DFT results

Within DFT-PBE, BrNTi₂ (P-6m2) is found to have a heat of formation of -0.8 eV atom⁻¹.

Within DFT-PBEsol, the Pb(Al) defect in ordered Ga₀.₅Al₀.₅N (R3m) (1/7 substitution) is found to have a total magnetization of the cell of 0.926 Bohr magnetons and a maximum atom-resolved spin moment of 0.137 Bohr magnetons.

Within DFT-PBE, the neutral Liᵢ defect in HfO₂ (P4₂/nmc) (supercell size: 24 atoms) (remark: doubtful) is found to have a total magnetization of the cell of 0.276 Bohr magnetons and a maximum atom-resolved spin moment of 0.033 Bohr magnetons.

Within DFT-PBEsol, the Cd(Al) defect (next to 1 Al and 3 S) in a sheet of ordered AlSe₀.₅S₀.₅ (7.14% Cd doping) is found to have a height difference Δz between the highest and lowest atoms of 4.911 Å, a mean distance between the dopant and its 4 nearest neighbours of 2.564 Å and a per-atom area change ΔA/A0 of 2.270 %.

Within DFT-PBE, GaInO₃ (R32) is found to have a ρ_calc of 6.631 g/cm3, an average nearest-neighbour interatomic distance of 2.057 Å, a unit-cell parameter a of 5.345 Å, a unit-cell parameter c of 14.12 Å and a mean separation ⟨d⟩ between gallium and its 6 closest neighbors of 2.055 Å.

Within rev-vdW-DF2, a 2D sheet of ordered SnS₀.₅Se₀.₅ (P2₁/m) (1 layer thick) is found to have a theoretical direct gap Eg,dir of 1.099 eV.

Within DFT-r2SCAN, InN₆Sc₅ (Cmmm) is found to have a unit-cell parameter a of 4.538 Å, a cell length b of 13.62 Å and a unit-cell parameter c of 4.537 Å.

A (001) slab of MnSe₂ (about 9 Å thick, with tellurium in place of the outermost selenium) was studied in DFT-PBEsol, where its magnetization M equals 1.0 Bohr magnetons per atom.

The N(O) defect (next to 1 Ti and 2 V) in HfO₈TiV₂ (Immm) (12.5% N doping) was studied in DFT (LDA), where its density of states within about 0.4 eV of the Fermi energy equals 0.293 states/eV per atom, its spin polarization near the Fermi level equals 65.28 %, its total magnetization of the cell equals 0.968 Bohr magnetons and its maximum atom-resolved spin moment equals 0.689 Bohr magnetons.

The Ba(K) defect (6-fold site) in GaK₃O₃ (C2/m) (1/12 substitution) was studied in DFT-PBE (remark: doubtful: it includes the strain energy of another functional's geometry), where its substitution energy equals -0.1 eV.

Within DFT-r2SCAN, a (0001) slab of Ge₃N₄ (about 8 Å thick, with antimony in place of the outermost nitrogen) is found to have a conduction band minimum below the vacuum level of 4.5 eV.

Within DFT-r2SCAN, P substituting for O (site 1 of 4) in AlTaO4 (C2/m) (1 in 24) (remark: doubtful) is found to have a theoretical largest Eg near the Fermi energy of 1.442 eV.

Within DFT-PBEsol, the (001) surface of Ag2Ni3Sn2 (C2/m) (14.9 Å film) is found to have an average nearest-neighbour interatomic distance of 2.519 Å, a geometric slab thickness excluding atomic radii of 13.19 Å and a shortest interatomic distance of 2.417 Å.

The (110) surface of Mg2PdZn (P4/mmm) (9.1 Å film) was studied in PET-OMAD-S (machine-learned potential), where its specific surface energy equals 1.0 J m-2.

The (001) surface plane of Zintl phase NaTl (slab thickness = 7.5 Å) was studied in AM05 (remark: doubtful), where its density of states within about 0.2 eV of the Fermi energy equals 0.580 states/eV per atom.

Within DFT-PBE, the neutral In(P) defect (site 2 of 3) in As₃Ga₂In₄P₃ (P1) (supercell size: 24 atoms) is found to have an average outward movement of the atoms coordinating the defect site of 0.181 Å and a largest displacement magnitude among host-lattice atoms of 0.232 Å.

The (100) surface plane of Cl₂ILi₃ (I4/mmm) (slab thickness = 5.8 Å) was studied in DFT-PBEsol (remark: doubtful: the cell's symmetry or starting geometry may have kept it from a lower structure), where its specific surface energy equals 0.3 J m-2.

Bi substituting for Ti in a sheet of TiSe2 (8.33% Bi) was studied in DFT-PBEsol, where its E_vac − EF equals 5.4 eV.

Within WC, the (0001) surface plane of O₃Y₂ (R-3c) (slab thickness = 7.5 Å) is found to have an E_vac − E_VBM of 4.1 eV.

The (110) surface plane of FeGaMnPt (F-43m) (slab thickness = 8.5 Å) was studied in DFT-PBEsol, where its magnetization M equals 1.5 Bohr magnetons per atom.

Within DFT-r2SCAN, S₆Sb₈Se₅Te (Pm) is found to have an average electron effective mass of 0.28 m0.

The Ag(Cu) defect (site 3 of 3) in η2-AlCu (1/15 substitution) was studied in DFT-PBEsol, where its density of states within about 0.4 eV of the Fermi energy equals 0.196 states/eV per atom.

ordered Sc₀.₂₅Al₀.₇₅N (Pm-3m) was studied in PET-OMat-S (machine-learned potential), where its heat of formation equals -1.3 eV atom⁻¹.

CuPd₃ (Pm-3m) was studied in MEAM (force field), where its V/N equals 14 A^3/atom.

Within DFT-PBE, CdF₁₆HgMg₆ (C2/m) (remark: doubtful: the cell isn't fully relaxed) is found to have a theoretical band gap of 3.3 eV.

Within DFT-r2SCAN, Al substituting for Si (next to 1 Si and 3 Sn) in Si2GeSn (P3m1) (1 in 18) is found to have a theoretical ε(lowest unoccupied) − ε(highest occupied) of 0.000 eV.

Within r2SCAN+D4, the (10-10) surface of Na2ThF6 (P-62m) (15.6 Å film) is found to have a theoretical band gap of 7.2 eV.

Within DFT-PBEsol, Mg2Pb (Fm-3m) (remark: doubtful) is found to have a density of states within about 0.2 eV of the Fermi energy of 0.116 states/eV per atom.

The (10-10) surface plane of C₃Ta₂Zr (P-3m1) (slab thickness = 8.3 Å) was studied in DFT-PBEsol, where its density of states within about 0.2 eV of the Fermi energy equals 0.337 states/eV per atom.

The (11-20) surface of CuPt-ordered Ga2PAs (R3m) (7.8 Å film) was studied in PET-MAD-S 1.6 (machine-learned potential), where its specific surface energy equals 0.7 J m-2.

Within PW91, the (11-20) surface plane of B₂NP (R3m) (slab thickness = 10.1 Å) is found to have a theoretical band gap of 0.0 eV.

Within DFT-PBEsol, L10 TiGa (P4/mmm) is found to have a V/N of 15 A^3/atom.